Relaxed structures from a DFT study of a vacancy of Cd next to interstitial H in CdTe (F-43m)

They can include metastable forms and reference structures, such as a clean host or a free molecule. Learned potentials proposed many of the starting structures, and made any amorphous part.

A periodic cell (Cd127HTe128, charge +1), relaxed in DD-r2SCAN (13.3% exact exchange):
256
Lattice="-13.0834 13.0834 13.0834 13.0834 -13.0834 13.0834 13.0834 13.0834 -13.0834" pbc="T T T"
Te 14.712 11.45 -11.439
Cd 13.063 9.812 -9.806
Te 14.719 8.192 -8.184
Te 11.429 11.445 -8.176
Cd 13.093 6.557 -6.539
Cd 19.574 6.567 -6.541
Cd 9.794 9.797 -6.543
Cd 6.549 13.083 -6.541
Cd 13.063 13.087 -6.54
Cd 9.789 16.37 -6.537
Te 14.716 4.922 -4.897
Te 21.21 4.927 -4.9
Te 8.24 4.951 -4.916
Te 11.468 8.204 -4.909
Te 8.176 11.443 -4.906
Te 11.424 14.723 -4.907
Cd 13.087 3.288 -3.254
Cd 19.576 3.274 -3.268
Cd 9.853 6.58 -3.258
Cd 16.334 6.565 -3.252
Cd 6.542 9.805 -3.274
Cd 13.085 9.832 -3.253
Cd 9.815 13.072 -3.264
Cd 6.527 16.369 -3.29
Cd 6.701 3.37 -3.172
Te 8.142 14.708 -1.66
Te 4.896 18.016 -1.657
Te 8.24 1.626 -1.591
Te 14.716 1.644 -1.619
Te 21.21 1.642 -1.615
Te 4.92 4.915 -1.626
Te 11.461 4.927 -1.614
Te 17.966 4.914 -1.628
Te 8.179 8.181 -1.634
Te 14.715 8.204 -1.608
Te 4.895 11.438 -1.649
Te 11.449 11.456 -1.611
Te 1.654 21.267 -1.646
Cd 0.049 0.03 0.01
Cd 13.093 0.002 0.016
Cd 19.574 0.001 0.026
Cd 3.285 3.253 -0.018
Cd 9.853 3.283 0.038
Cd 16.334 3.29 0.023
Cd 22.886 3.261 0.004
Cd 0.002 6.54 -0.001
Cd 19.619 6.536 -0.006
Cd 6.548 6.555 0.014
Cd 13.08 6.573 0.032
Cd 3.26 9.798 -0.021
Cd 9.804 9.81 0.014
Cd 6.52 13.077 -0.004
Cd 9.766 16.327 -0.027
Cd 3.261 16.365 -0.033
Cd -0.005 19.613 0.005
Te 4.908 1.624 1.624
Te 24.532 1.625 1.621
Te 1.633 4.881 1.61
Te 8.179 4.908 1.64
Te 21.258 4.901 1.631
Te 4.884 8.17 1.628
Te 1.632 11.437 1.618
Te 8.149 11.441 1.63
Te 11.365 14.624 1.611
Te -1.615 14.728 1.613
Te 4.877 14.722 1.612
Te 1.642 17.998 1.624
Te 8.168 17.987 1.632
Te 14.719 -1.643 1.651
Te 21.229 -1.628 1.651
Te 11.468 1.632 1.663
Te 17.966 1.65 1.659
Te 14.715 4.934 1.663
Te 11.445 8.207 1.666
Cd 6.5 16.359 3.246
Cd 13.063 -3.265 3.271
Cd 3.277 0.006 3.277
Cd 9.793 -0.002 3.256
Cd 16.342 0.001 3.29
Cd 22.889 0.003 3.274
Cd 0.006 3.257 3.264
Cd 6.542 3.267 3.263
Cd 13.085 3.288 3.291
Cd 19.613 3.289 3.281
Cd -3.243 6.508 3.265
Cd 3.26 6.52 3.257
Cd 9.804 6.556 3.269
Cd 16.335 6.589 3.3
Cd 0.006 9.803 3.261
Cd 6.518 9.802 3.26
Cd -3.23 13.081 3.252
Cd 3.256 13.079 3.258
Cd 0.006 16.359 3.262
Cd 3.265 19.648 3.256
Cd 12.947 9.912 3.37
Cd 9.816 12.927 3.365
Te 8.146 -4.891 4.914
Te 14.712 -4.898 4.909
Te 4.906 -1.632 4.907
Te 11.429 -1.635 4.903
Te 17.99 -1.635 4.911
Te 1.629 1.624 4.906
Te 8.176 1.636 4.902
Te 14.707 1.636 4.92
Te 21.254 1.644 4.902
Te -1.622 4.882 4.908
Te 4.895 4.893 4.897
Te 11.449 4.931 4.915
Te 17.977 4.932 4.912
Te -4.858 8.14 4.915
Te 1.632 8.159 4.896
Te 8.149 8.172 4.9
Te 14.712 8.26 4.913
Te -1.617 11.443 4.902
Te 4.881 11.439 4.897
Te -4.842 14.74 4.881
Te 1.633 14.722 4.899
Te 8.117 14.679 4.858
Te -1.613 18.008 4.896
Te 4.887 18.002 4.896
Te 11.547 11.617 5.075
Cd 9.816 9.907 6.385
Cd 3.258 -3.252 6.543
Cd 9.805 -3.268 6.545
Cd 16.361 -3.265 6.548
Cd 6.548 0 6.542
Cd 13.063 0.002 6.545
Cd 3.269 3.258 6.539
Cd 9.815 3.277 6.531
Cd 16.359 3.269 6.533
Cd 0.01 6.525 6.539
Cd 6.52 6.537 6.536
Cd 13.137 6.553 6.517
Cd -3.23 9.793 6.539
Cd 3.256 9.8 6.537
Cd -6.408 13.078 6.537
Cd 0.007 13.085 6.543
Cd 6.486 13.087 6.545
Cd -3.23 16.368 6.542
Cd 3.25 16.37 6.537
Cd 9.637 16.383 6.452
Cd 13.133 -6.532 6.572
H 12.093 13.88 7.338
Te 11.365 8.153 8.083
Te 8.116 11.399 8.137
Te 4.882 -4.883 8.192
Te 11.448 -4.921 8.167
Te 17.992 -4.918 8.166
Te 1.624 -1.622 8.178
Te 8.17 -1.64 8.186
Te 14.712 -1.636 8.166
Te 4.904 1.626 8.177
Te 11.424 1.634 8.182
Te 17.987 1.635 8.168
Te -4.934 4.938 8.168
Te 1.632 4.884 8.181
Te 8.142 4.881 8.167
Te 14.71 4.898 8.171
Te -1.615 8.154 8.187
Te 4.877 8.153 8.181
Te -4.842 11.422 8.199
Te 1.633 11.441 8.18
Te -1.615 14.727 8.185
Te 4.871 14.723 8.181
Te -7.906 14.775 8.233
Te 11.233 14.883 8.341
Cd 16.368 -6.56 9.795
Cd 9.803 -6.538 9.804
Cd 6.529 -3.261 9.831
Cd 13.09 -3.278 9.799
Cd 3.275 -0.009 9.811
Cd 9.788 0.004 9.828
Cd 16.352 -0.003 9.8
Cd -0.021 3.266 9.81
Cd 6.527 3.252 9.827
Cd 13.063 3.267 9.808
Cd -3.273 6.536 9.813
Cd 3.261 6.509 9.824
Cd 9.766 6.514 9.785
Cd 16.362 6.543 9.751
Cd -6.538 9.817 9.798
Cd 0.006 9.804 9.817
Cd 6.499 9.788 9.818
Cd 9.636 12.994 9.842
Cd -3.23 13.083 9.827
Cd 3.25 13.079 9.828
Cd 13.184 -9.745 9.88
Cd 12.668 9.453 10.114
Te 11.436 -8.182 11.443
Te 8.175 -4.911 11.444
Te 14.716 -4.932 11.423
Te 11.462 -1.634 11.424
Te 1.627 1.629 11.44
Te 14.715 1.639 11.426
Te 11.434 4.922 11.434
Te -4.911 8.182 11.439
Te 8.168 8.174 11.445
Te -8.225 11.475 11.366
Te -11.393 14.674 11.394
Te 4.893 -1.63 11.474
Te 8.15 1.626 11.48
Te -1.649 4.893 11.464
Te 4.896 4.885 11.475
Te 1.641 8.165 11.456
Te -1.613 11.437 11.466
Te 4.887 11.437 11.46
Te 11.408 11.499 11.473
Cd -6.568 13.08 13.039
Cd 9.84 -3.277 13.05
Cd 3.251 -3.242 13.13
Cd 0.054 -0.025 13.095
Cd 6.501 0.005 13.135
Cd 13.093 -0.003 13.067
Cd 3.279 3.209 13.085
Cd 9.81 3.271 13.078
Cd -6.542 6.549 13.073
Cd -0.005 6.547 13.071
Cd 6.542 6.531 13.091
Cd -3.274 9.812 13.08
Cd 3.265 9.798 13.107
Cd 9.765 9.817 13.113
Cd -9.806 9.869 13.077
Te 4.91 -4.911 14.714
Te 11.449 -4.915 14.711
Te 8.225 -1.627 14.682
Te 1.653 4.895 14.725
Te 8.172 4.897 14.724
Te 4.895 8.147 14.737
Te -8.188 8.195 14.689
Te -1.645 8.164 14.724
Te 11.438 8.182 14.706
Te -4.926 11.452 14.691
Te 1.629 -1.629 14.802
Te 4.84 1.602 14.812
Cd -0.416 3.572 15.995
Cd 6.669 -3.353 16.272
Cd -6.555 9.827 16.337
Cd 6.546 3.256 16.359
Cd 3.277 6.535 16.411
Cd 9.809 6.538 16.354
Cd -3.318 6.571 16.358
Cd 6.528 9.795 16.369
Cd 3.313 -0.107 16.509
Te 5.133 -1.68 17.946
Te 4.858 4.824 18.016
Te -1.675 4.931 18.041
Te 8.157 8.149 17.994
Te 1.709 1 18.654
Cd 3.313 -3.117 19.518
Cd 6.501 -6.491 19.631
Cd 6.516 6.497 19.622
Cd 3.372 3.088 19.707
Te 1.71 -0.971 20.625
Te 4.84 -4.813 21.227
Te 1.69 4.852 21.216
Cd 3.373 0.081 22.714

A periodic cell (Cd127HTe128, charge -1), relaxed in DD-r2SCAN (13.3% exact exchange):
256
Lattice="-13.0834 13.0834 13.0834 13.0834 -13.0834 13.0834 13.0834 13.0834 -13.0834" pbc="T T T"
Cd 13.08 9.811 -9.813
Te 14.72 8.177 -8.179
Te 11.445 11.45 -8.178
Cd 13.082 6.542 -6.541
Cd 9.808 9.813 -6.542
Cd 6.541 13.083 -6.542
Te 8.18 4.913 -4.908
Te 14.721 4.907 -4.908
Te 4.9 8.177 -4.903
Te 11.449 8.182 -4.906
Te 8.176 11.45 -4.903
Te 4.907 14.721 -4.904
Cd 13.083 3.275 -3.271
Cd 19.637 3.278 -3.277
Cd 9.812 6.548 -3.269
Cd 16.354 6.547 -3.27
Cd 6.536 9.812 -3.27
Cd 13.078 9.82 -3.26
Cd 3.275 13.08 -3.266
Cd 9.815 13.082 -3.26
Cd 6.546 16.35 -3.262
Te 8.171 1.639 -1.641
Te 4.903 4.909 -1.639
Te 11.449 4.911 -1.634
Te 17.99 4.907 -1.639
Te 8.176 8.182 -1.634
Te 14.721 8.183 -1.634
Te 4.916 11.456 -1.625
Te 11.449 11.453 -1.625
Te 1.636 14.721 -1.635
Te 8.183 14.723 -1.626
Te 4.904 17.995 -1.637
Cd 6.547 0.002 0.006
Cd 13.084 0 0
Cd 3.257 3.275 -0.01
Cd 9.808 3.275 -0.004
Cd 16.356 3.271 -0.005
Cd 6.538 6.543 -0.003
Cd 13.081 6.556 0.006
Cd 3.271 9.812 -0.005
Cd 9.805 9.819 0.014
Cd -0.001 13.083 0
Cd 6.566 13.078 0.025
Cd 3.279 16.35 0.004
Cd -0.003 19.619 0.006
Te 1.63 -1.631 1.636
Te 8.178 -1.639 1.637
Te 21.254 -1.634 1.639
Te 4.9 1.639 1.629
Te 11.445 1.637 1.633
Te 17.991 1.634 1.631
Te 1.633 4.913 1.638
Te 8.176 4.909 1.634
Te 14.717 4.903 1.629
Te 4.906 8.182 1.634
Te 11.45 8.187 1.639
Te 1.637 11.451 1.635
Te 4.915 14.723 1.641
Te 1.638 17.988 1.637
Te 8.206 11.465 1.665
Cd 19.619 -3.273 3.271
Cd 3.271 0.003 3.271
Cd 9.814 0 3.273
Cd 16.353 0 3.267
Cd 22.897 0.006 3.263
Cd -0.006 3.27 3.263
Cd 6.538 3.275 3.267
Cd 13.077 3.279 3.272
Cd 19.621 3.275 3.267
Cd 3.272 6.548 3.27
Cd 9.808 6.56 3.267
Cd 16.34 6.551 3.266
Cd -0.001 9.813 3.267
Cd 6.554 9.819 3.264
Cd 12.956 9.923 3.321
Cd 3.281 13.082 3.273
Cd 6.577 16.33 3.295
Cd 0 16.352 3.273
Cd 3.279 19.621 3.275
Cd 9.918 12.997 3.377
Te 21.255 -4.907 4.908
Te 4.906 -1.637 4.904
Te 11.448 -1.637 4.907
Te 17.985 -1.635 4.909
Te 1.633 1.638 4.905
Te 8.174 1.637 4.904
Te 14.716 1.637 4.904
Te 21.258 1.638 4.905
Te -1.638 4.908 4.904
Te 4.907 4.911 4.908
Te 11.447 4.917 4.906
Te 17.984 4.912 4.902
Te 1.635 8.182 4.908
Te 8.179 8.187 4.909
Te 14.677 8.187 4.862
Te -1.637 11.45 4.904
Te 4.916 11.453 4.908
Te 1.637 14.718 4.907
Te 8.216 14.713 4.913
Te -1.638 17.992 4.904
Te 4.915 17.984 4.902
Te 11.615 11.591 5.075
Cd 9.861 9.922 6.415
Cd 3.275 -3.276 6.546
Cd 9.814 -3.282 6.543
Cd 16.346 -3.281 6.537
Cd 0.001 -0.002 6.544
Cd 6.541 0 6.542
Cd 13.084 -0.002 6.543
Cd -3.269 3.268 6.542
Cd 3.27 3.275 6.541
Cd 9.813 3.279 6.536
Cd 16.355 3.271 6.539
Cd -6.536 6.535 6.539
Cd 0.001 6.542 6.541
Cd 6.547 6.556 6.54
Cd 13.087 6.562 6.547
Cd -3.271 9.811 6.539
Cd 3.28 9.82 6.537
Cd 0.002 13.082 6.543
Cd 6.582 13.087 6.538
Cd -3.279 16.353 6.536
Cd 3.281 16.352 6.543
Te 11.402 8.187 8.136
Te 4.916 -4.917 8.17
Te 11.449 -4.916 8.172
Te 1.637 -1.638 8.178
Te 8.176 -1.638 8.175
Te 14.721 -1.636 8.18
Te -1.635 1.635 8.179
Te 4.901 1.634 8.177
Te 11.445 1.637 8.175
Te -4.905 4.904 8.18
Te 1.633 4.907 8.18
Te 8.17 4.903 8.175
Te 14.714 4.905 8.173
Te -1.638 8.176 8.179
Te 4.906 8.182 8.18
Te 1.636 11.446 8.18
Te -4.906 11.452 8.173
Te 8.202 11.452 8.173
Te -1.637 14.721 8.175
Te 4.916 14.717 8.172
Cd 9.862 13.21 9.702
Cd 9.805 -6.555 9.806
Cd 16.332 -6.563 9.791
Cd 6.535 -3.271 9.813
Cd 13.078 -3.281 9.805
Cd 3.263 0.005 9.823
Cd 9.808 0 9.812
Cd 0.001 3.269 9.824
Cd 6.535 3.271 9.814
Cd 13.08 3.271 9.814
Cd -3.267 6.537 9.821
Cd 3.271 6.547 9.813
Cd 16.347 6.539 9.806
Cd 9.807 6.551 9.799
Cd -6.539 9.819 9.806
Cd 0.004 9.807 9.818
Cd 6.562 9.834 9.791
Cd -3.271 13.086 9.814
Cd 3.28 13.088 9.805
Cd -6.552 16.359 9.799
Cd 12.954 9.754 9.87
Cd -9.755 13.212 9.87
Te 14.677 -11.404 11.438
Te 11.45 -8.18 11.438
Te 8.175 -4.907 11.444
Te 14.721 -4.907 11.443
Te 4.9 -1.638 11.449
Te 11.449 -1.635 11.443
Te 8.172 1.634 11.449
Te 4.901 4.907 11.449
Te 11.443 4.912 11.442
Te -4.912 8.179 11.446
Te 8.174 8.18 11.444
Te 14.71 8.178 11.446
Te -1.638 11.446 11.449
Te 4.906 11.445 11.443
Te -8.179 11.456 11.446
Te 11.403 11.489 11.438
Te 1.634 14.717 11.444
Te 8.179 14.716 11.438
Te 1.63 1.634 11.458
Te -1.639 4.9 11.458
Te 1.628 8.167 11.459
Cd 9.808 -9.809 13.064
Cd 6.538 -6.538 13.083
Cd 13.081 -6.548 13.069
Cd 9.812 -3.273 13.078
Cd 3.249 -3.249 13.105
Cd -0.004 0.003 13.125
Cd 6.527 0.002 13.089
Cd -3.247 3.247 13.12
Cd 3.264 3.278 13.097
Cd 9.808 3.275 13.08
Cd -6.534 6.534 13.091
Cd 0.005 6.517 13.109
Cd 6.54 6.545 13.08
Cd -9.82 9.819 13.086
Cd -3.267 9.804 13.088
Cd 3.271 9.812 13.078
Cd 9.807 9.826 13.073
Cd 6.547 13.085 13.069
Te 11.447 -11.448 14.707
Te 8.176 -8.176 14.716
Te 4.902 -4.903 14.716
Te 11.449 -4.908 14.714
Te 1.631 -1.632 14.745
Te 8.18 -1.634 14.713
Te 4.896 1.633 14.722
Te 11.445 1.638 14.717
Te -4.903 4.903 14.723
Te 1.619 4.877 14.749
Te 8.174 4.907 14.718
Te -8.18 8.179 14.713
Te -1.64 8.168 14.725
Te 4.901 8.176 14.718
Te 11.443 8.183 14.713
Te 1.633 11.445 14.719
Te -1.629 1.629 14.759
Cd 6.532 -3.257 16.35
Cd 3.264 6.529 16.347
Cd 9.809 -6.538 16.35
Cd 9.804 0.006 16.355
Cd 3.161 0.127 16.404
Cd 6.522 3.275 16.35
Cd -3.247 6.506 16.379
Cd 9.808 6.545 16.35
Cd -6.538 9.804 16.358
Cd 0.001 9.802 16.357
Cd 0.086 3.165 16.461
Te 4.896 -1.594 17.945
Te 8.171 -4.901 17.986
Te 8.166 1.636 17.989
Te -1.63 4.866 17.997
Te 4.896 4.904 17.992
Te -4.901 8.168 17.986
Te 1.63 8.167 17.992
Te 1.492 1.468 18.158
Cd 3.329 -3.329 19.496
Cd 3.161 3.222 19.499
Cd 6.521 -0.004 19.63
Cd -6.518 6.517 19.631
Cd -0.004 6.501 19.622
Cd 6.527 6.536 19.623
Cd -3.165 3.165 19.712
H 0.822 -0.823 20.448
Te -1.468 1.468 21.117
Te 4.896 1.68 21.219
Te -4.878 4.877 21.244
Te 4.905 -4.905 21.253
Te 1.631 4.881 21.257
Te 1.781 -1.781 21.406
Cd -0.127 3.221 22.786
Cd 0.004 -0.005 26.146

A periodic cell (Cd127HTe128, charge +1), relaxed in r2SCAN:
256
Lattice="-13.1149 13.1149 13.1149 13.1149 -13.1149 13.1149 13.1149 13.1149 -13.1149" pbc="T T T"
Te 14.748 11.478 -11.466
Cd 13.094 9.835 -9.83
Te 14.755 8.212 -8.204
Te 11.456 11.472 -8.196
Cd 13.124 6.573 -6.555
Cd 19.62 6.584 -6.558
Cd 9.816 9.82 -6.56
Cd 6.565 13.115 -6.558
Cd 13.094 13.118 -6.556
Cd 9.811 16.41 -6.554
Te 14.751 4.934 -4.909
Te 21.259 4.94 -4.911
Te 8.26 4.963 -4.928
Te 11.496 8.224 -4.921
Te 8.196 11.471 -4.917
Te 11.451 14.759 -4.92
Cd 13.117 3.296 -3.261
Cd 19.622 3.282 -3.276
Cd 9.877 6.596 -3.266
Cd 16.372 6.582 -3.259
Cd 6.558 9.829 -3.282
Cd 13.117 9.856 -3.261
Cd 9.839 13.104 -3.272
Cd 6.544 16.408 -3.297
Cd 6.717 3.379 -3.178
Te 4.907 11.466 -1.653
Te 8.163 14.744 -1.663
Te 4.909 18.06 -1.661
Te 1.66 21.319 -1.652
Te 8.26 1.63 -1.595
Te 14.751 1.649 -1.623
Te 21.259 1.646 -1.618
Te 4.932 4.928 -1.629
Te 11.489 4.94 -1.617
Te 18.009 4.926 -1.631
Te 8.199 8.202 -1.637
Te 14.75 8.225 -1.611
Te 11.477 11.484 -1.614
Cd 0.053 0.033 0.01
Cd 13.124 0.002 0.016
Cd 19.621 0 0.027
Cd 3.293 3.26 -0.019
Cd 9.877 3.291 0.039
Cd 16.372 3.298 0.024
Cd 22.942 3.269 0.003
Cd 0.001 6.556 -0.002
Cd 6.565 6.572 0.015
Cd 13.112 6.59 0.032
Cd 19.666 6.552 -0.006
Cd 3.268 9.821 -0.022
Cd 9.828 9.834 0.015
Cd 6.535 13.11 -0.004
Cd 3.268 16.405 -0.033
Cd 9.792 16.365 -0.025
Cd -0.004 19.663 0.002
Te 4.921 1.628 1.629
Te 24.591 1.629 1.624
Te 1.637 4.892 1.614
Te 8.199 4.92 1.644
Te 21.309 4.913 1.634
Te 4.895 8.19 1.633
Te 1.636 11.464 1.621
Te 8.169 11.469 1.635
Te 11.392 14.655 1.617
Te 4.888 14.758 1.616
Te 1.645 18.042 1.626
Te 8.189 18.029 1.637
Te 14.755 -1.647 1.655
Te 21.282 -1.633 1.654
Te 11.496 1.636 1.667
Te 18.008 1.654 1.663
Te 14.75 4.947 1.668
Te 11.473 8.228 1.671
Cd 13.094 -3.273 3.278
Cd 3.286 0.005 3.285
Cd 9.816 -0.002 3.263
Cd 16.381 0 3.299
Cd 22.944 0.002 3.28
Cd 0.007 3.265 3.271
Cd 6.558 3.276 3.272
Cd 13.117 3.297 3.299
Cd 19.66 3.297 3.289
Cd -3.251 6.523 3.272
Cd 3.268 6.535 3.264
Cd 9.828 6.572 3.277
Cd 16.373 6.606 3.309
Cd 0.006 9.826 3.269
Cd 6.533 9.826 3.269
Cd -3.238 13.112 3.259
Cd 3.263 13.11 3.266
Cd 0.006 16.399 3.269
Cd 6.514 16.399 3.254
Cd 3.272 19.696 3.263
Cd 12.976 9.937 3.381
Cd 9.84 12.954 3.376
Te 8.167 -4.904 4.925
Te 14.748 -4.909 4.921
Te 4.92 -1.636 4.918
Te 11.456 -1.639 4.915
Te 18.034 -1.639 4.922
Te 1.633 1.628 4.918
Te 8.196 1.64 4.914
Te 14.742 1.64 4.932
Te 21.305 1.648 4.913
Te -1.626 4.893 4.92
Te 4.907 4.904 4.909
Te 11.477 4.944 4.927
Te 18.02 4.944 4.924
Te -4.87 8.159 4.927
Te 1.636 8.179 4.907
Te 8.169 8.192 4.912
Te 14.748 8.283 4.926
Te -1.62 11.471 4.914
Te 4.892 11.467 4.91
Te 8.135 14.712 4.868
Te -4.853 14.776 4.892
Te 1.636 14.757 4.91
Te 4.898 18.045 4.907
Te -1.617 18.052 4.907
Te 11.581 11.651 5.094
Cd 9.84 9.933 6.397
Cd 9.839 3.285 6.547
Cd 16.399 3.277 6.549
Cd 13.172 6.569 6.532
Cd 9.657 16.423 6.466
Cd 13.167 -6.548 6.591
Cd 3.266 -3.259 6.558
Cd 9.829 -3.277 6.56
Cd 16.401 -3.273 6.563
Cd 6.565 0 6.557
Cd 13.094 0.001 6.561
Cd 3.277 3.265 6.555
Cd 0.01 6.54 6.555
Cd 6.535 6.553 6.552
Cd -3.238 9.816 6.555
Cd 3.263 9.823 6.553
Cd -6.423 13.11 6.552
Cd 0.007 13.116 6.559
Cd 6.501 13.119 6.563
Cd -3.237 16.408 6.557
Cd 3.256 16.409 6.553
H 12.114 13.915 7.357
Te 11.392 8.174 8.098
Te 4.893 -4.894 8.212
Te 11.476 -4.933 8.187
Te 18.036 -4.929 8.186
Te 1.628 -1.625 8.198
Te 8.19 -1.645 8.206
Te 14.748 -1.64 8.185
Te 4.917 1.63 8.196
Te 11.451 1.637 8.202
Te 18.032 1.639 8.187
Te 1.636 4.895 8.201
Te 8.163 4.894 8.187
Te 14.746 4.908 8.191
Te -4.946 4.95 8.187
Te -1.619 8.173 8.207
Te 4.888 8.173 8.201
Te -4.853 11.449 8.218
Te 8.135 11.425 8.155
Te 1.636 11.467 8.2
Te -1.619 14.762 8.205
Te 4.881 14.758 8.201
Te -7.924 14.81 8.253
Te 11.255 14.924 8.367
Cd 9.827 -6.555 9.827
Cd 16.408 -6.577 9.818
Cd 13.122 -3.287 9.823
Cd 3.284 -0.009 9.835
Cd 16.392 -0.003 9.823
Cd -0.021 3.273 9.833
Cd 13.094 3.275 9.831
Cd 3.268 6.524 9.848
Cd 9.792 6.532 9.808
Cd -3.281 6.551 9.837
Cd 16.403 6.558 9.773
Cd -6.553 9.84 9.822
Cd 0.006 9.826 9.842
Cd 6.515 9.811 9.842
Cd 13.221 -9.769 9.904
Cd 6.545 -3.269 9.854
Cd 9.811 0.004 9.853
Cd 6.544 3.26 9.851
Cd 9.657 13.023 9.866
Cd -3.237 13.114 9.85
Cd 3.256 13.11 9.852
Cd 12.7 9.477 10.134
Te 14.752 -4.944 11.45
Te -8.245 11.502 11.392
Te -11.416 14.707 11.419
Te 11.465 -8.203 11.469
Te 8.194 -4.923 11.471
Te 4.905 -1.634 11.501
Te 11.489 -1.638 11.451
Te 1.631 1.633 11.466
Te 8.168 1.63 11.508
Te 14.751 1.643 11.453
Te -1.653 4.903 11.492
Te 4.909 4.896 11.503
Te 11.462 4.934 11.461
Te -4.922 8.201 11.466
Te 1.645 8.183 11.485
Te 8.189 8.194 11.472
Te -1.616 11.464 11.494
Te 4.898 11.464 11.488
Te 11.438 11.529 11.5
Cd 9.864 -3.285 13.081
Cd 0.056 -0.026 13.127
Cd 13.125 -0.003 13.098
Cd 3.288 3.216 13.116
Cd 9.834 3.279 13.109
Cd 6.559 6.547 13.121
Cd -6.556 6.563 13.105
Cd -0.004 6.559 13.106
Cd -3.282 9.834 13.112
Cd 3.272 9.82 13.139
Cd 9.791 9.841 13.141
Cd -9.828 9.893 13.109
Cd -6.584 13.112 13.069
Cd 3.259 -3.248 13.163
Cd 6.515 0.005 13.168
Te 4.921 -4.923 14.749
Te 11.476 -4.927 14.746
Te 8.245 -1.631 14.717
Te 11.496 1.649 14.731
Te -8.207 8.215 14.724
Te 11.466 8.202 14.741
Te -4.939 11.479 14.725
Te 1.633 -1.632 14.841
Te 4.85 1.605 14.85
Te 1.66 4.906 14.762
Te 8.192 4.908 14.759
Te -1.649 8.183 14.76
Te 4.908 8.167 14.772
Cd -0.415 3.577 16.035
Cd 6.684 -3.362 16.311
Cd 6.562 3.264 16.397
Cd -3.324 6.584 16.399
Cd 9.833 6.554 16.392
Cd -6.57 9.85 16.376
Cd 6.545 9.818 16.407
Cd 3.286 6.551 16.451
Cd 3.317 -0.102 16.556
Te 5.145 -1.683 17.99
Te 8.176 8.168 18.037
Te 4.87 4.834 18.06
Te -1.677 4.942 18.087
Te 1.698 1.007 18.695
Cd 3.317 -3.117 19.571
Cd 6.515 -6.505 19.678
Cd 3.379 3.087 19.747
Cd 6.53 6.511 19.669
Te 1.698 -0.978 20.68
Te 4.851 -4.823 21.278
Te 1.698 4.862 21.264
Cd 3.379 0.075 22.76
